{"formula": "Ir4Hg3Si", "sg": "I4/mmm", "xc": "DFT-HSE06", "electronic DOS in a window of about ±0.2 eV centered on the Fermi energy [states/eV per atom]": 0.376}